[GGA-PBE] Ga2InN3 (space group P3m1), neutral gallium vacancy defect (site 1 of 4), cell size N_atoms = 36: largest on-site spin moment = 0.479 μB
[r²SCAN] W2VTiO10 (space group Pmm2): largest on-site spin moment = 0.693 μB
[r2SCAN+D4] EuMg2Bi2 (space group P-3m1), (0001) surface, 15.3 Å film: largest on-site spin moment = 6.589 μB
[GGA-PBE] VTiO4 (space group Pmn2_1): largest on-site spin moment = 0.891 μB